Mg4Se3S (Pm-3m)
functional: the study of doping limits (r2SCAN+rVV10, against HSE06's band edges)
EF − EV at the p-type doping limit: 0.27 eV
depth of the n-type pinning level below the bottom of the conduction band: -0.26 eV
larger of the n-type and p-type doping limits: 0.27 eV

KGaSe2 (No. 15)
functional: the study of doping limits (r2SCAN+rVV10, against HSE06's band edges)
EF − EV at the p-type doping limit: -0.03 eV
depth of the n-type pinning level below the bottom of the conduction band: 0.36 eV
larger of the n-type and p-type doping limits: 0.36 eV

BaSr4Te5 (C2/m)
functional: the study of doping limits (r2SCAN, against HSE06's band edges)
EF − EV at the p-type doping limit: -0.34 eV
depth of the n-type pinning level below the bottom of the conduction band: -1.27 eV
larger of the n-type and p-type doping limits: -0.34 eV

Ag2CuPSe4 (I-4)
functional: the study of doping limits (r2SCAN, against HSE06's band edges)
EF − EV at the p-type doping limit: -0.14 eV
depth of the n-type pinning level below the bottom of the conduction band: 0.74 eV

TiSe2S (P21/m)
functional: the study of doping limits (r2SCAN+rVV10, against HSE06's band edges)
EF − EV at the p-type doping limit: -0.43 eV
depth of the n-type pinning level below the bottom of the conduction band: -0.57 eV

Mg3HgSe4 (Pmn21)
functional: the study of doping limits (r2SCAN+rVV10, against HSE06's band edges)
EF − EV at the p-type doping limit: 0.29 eV
depth of the n-type pinning level below the bottom of the conduction band: 0.08 eV
lower of the n-type and p-type doping limits: 0.08 eV

In15GaN16 (No. 217)
functional: the study of doping limits (r2SCAN+rVV10, against HSE06's band edges)
EF − EV at the p-type doping limit: 0.15 eV
depth of the n-type pinning level below the bottom of the conduction band: -3.09 eV

LiZn6AlO8 (No. 31)
functional: the study of doping limits (r2SCAN+rVV10, against HSE06's band edges)
EF − EV at the p-type doping limit: 1.00 eV
depth of the n-type pinning level below the bottom of the conduction band: -0.39 eV

KIrO2 (P63/mmc)
functional: the study of doping limits (r2SCAN, against HSE06's band edges)
EF − EV at the p-type doping limit: -2.80 eV
depth of the n-type pinning level below the bottom of the conduction band: 2.54 eV

RbThZrP3 (No. 11)
functional: the study of doping limits (r2SCAN, against HSE06's band edges)
EF − EV at the p-type doping limit: 0.04 eV
depth of the n-type pinning level below the bottom of the conduction band: -0.78 eV

RbGa3 (No. 119)
functional: the study of doping limits (r2SCAN+rVV10, against HSE06's band edges)
EF − EV at the p-type doping limit: -0.84 eV
depth of the n-type pinning level below the bottom of the conduction band: -0.29 eV

TlGa3As4 (I-42m)
functional: the study of doping limits (r2SCAN+rVV10, against HSE06's band edges)
EF − EV at the p-type doping limit: -0.21 eV
depth of the n-type pinning level below the bottom of the conduction band: -0.56 eV

Rb2TaNbO6 (No. 99)
functional: the study of doping limits (r2SCAN, against HSE06's band edges)
EF − EV at the p-type doping limit: 1.23 eV

In2O3 (No. 148)
functional: the study of doping limits (r2SCAN, against HSE06's band edges)
EF − EV at the p-type doping limit: 1.02 eV
depth of the n-type pinning level below the bottom of the conduction band: -2.07 eV

K2NiP2 (Cmcm)
functional: the study of doping limits (r2SCAN, against HSE06's band edges)
EF − EV at the p-type doping limit: -0.71 eV
depth of the n-type pinning level below the bottom of the conduction band: -0.06 eV

SrCaCuH5 (No. 40)
functional: the study of doping limits (r2SCAN+rVV10, against HSE06's band edges)
EF − EV at the p-type doping limit: 0.86 eV
depth of the n-type pinning level below the bottom of the conduction band: 0.47 eV
lower of the n-type and p-type doping limits: 0.47 eV

RbSn (I41/acd)
functional: the study of doping limits (r2SCAN, against HSE06's band edges)
EF − EV at the p-type doping limit: -0.53 eV
depth of the n-type pinning level below the bottom of the conduction band: -0.28 eV

Th3ON2Te2 (No. 115)
functional: the study of doping limits (r2SCAN+rVV10, against HSE06's band edges)
EF − EV at the p-type doping limit: 0.25 eV
depth of the n-type pinning level below the bottom of the conduction band: -0.37 eV

WMo2Fe3Ge3 (No. 156)
functional: the study of doping limits (r2SCAN, against HSE06's band edges)
EF − EV at the p-type doping limit: 0.05 eV
depth of the n-type pinning level below the bottom of the conduction band: -0.52 eV

Zn2TaN3 (No. 36)
functional: the study of doping limits (r2SCAN, against HSE06's band edges)
EF − EV at the p-type doping limit: 1.26 eV
depth of the n-type pinning level below the bottom of the conduction band: 0.30 eV
lower of the n-type and p-type doping limits: 0.30 eV

pyrite-type CdO2
functional: the study of doping limits (r2SCAN, against HSE06's band edges)
EF − EV at the p-type doping limit: -0.80 eV
depth of the n-type pinning level below the bottom of the conduction band: 1.25 eV

La15CuO24 (I4/m)
functional: the study of doping limits (r2SCAN, against HSE06's band edges)
EF − EV at the p-type doping limit: 1.10 eV

ZnAlPSe (No. 160)
functional: the study of doping limits (r2SCAN+rVV10, against HSE06's band edges)
EF − EV at the p-type doping limit: 0.82 eV
depth of the n-type pinning level below the bottom of the conduction band: 0.65 eV
lower of the n-type and p-type doping limits: 0.65 eV

Ga3Se2S (Cmcm)
functional: the study of doping limits (r2SCAN+rVV10, against HSE06's band edges)
EF − EV at the p-type doping limit: -0.73 eV

Mg3HgTe8 (R-3)
functional: the study of doping limits (r2SCAN+rVV10, against HSE06's band edges)
EF − EV at the p-type doping limit: -0.15 eV
depth of the n-type pinning level below the bottom of the conduction band: -0.07 eV

KTlGa2S4 (C2/c)
functional: the study of doping limits (r2SCAN+rVV10, against HSE06's band edges)
EF − EV at the p-type doping limit: 0.20 eV
depth of the n-type pinning level below the bottom of the conduction band: 0.89 eV

TiIrP (No. 216)
functional: the study of doping limits (r2SCAN, against HSE06's band edges)
EF − EV at the p-type doping limit: -0.14 eV
depth of the n-type pinning level below the bottom of the conduction band: 0.14 eV

Li4Sr4Sb3As (No. 6)
functional: the study of doping limits (r2SCAN+rVV10, against HSE06's band edges)
EF − EV at the p-type doping limit: -0.86 eV
depth of the n-type pinning level below the bottom of the conduction band: -0.24 eV

Al35Si2P35 (No. 156)
functional: the study of doping limits (r2SCAN, against HSE06's band edges)
EF − EV at the p-type doping limit: 1.10 eV
depth of the n-type pinning level below the bottom of the conduction band: 0.37 eV
lower of the n-type and p-type doping limits: 0.37 eV

DyScS3 (No. 62)
functional: the study of doping limits (r2SCAN+rVV10, against HSE06's band edges)
EF − EV at the p-type doping limit: -0.25 eV
depth of the n-type pinning level below the bottom of the conduction band: 0.21 eV

Ba4SiN4 (No. 218)
functional: the study of doping limits (r2SCAN+rVV10, against HSE06's band edges)
EF − EV at the p-type doping limit: 0.47 eV
depth of the n-type pinning level below the bottom of the conduction band: 1.18 eV
larger of the n-type and p-type doping limits: 1.18 eV

Na8SrZnW2N8 (No. 5)
functional: the study of doping limits (r2SCAN, against HSE06's band edges)
EF − EV at the p-type doping limit: 1.11 eV
depth of the n-type pinning level below the bottom of the conduction band: 1.03 eV
lower of the n-type and p-type doping limits: 1.03 eV